The (11-20) surface plane of hafnium lead carbide MAX phase (8.3 Å thick layer) was studied in MACE-MPA-0 (machine-learned potential), where its surface energy equals 1.75 J/m2.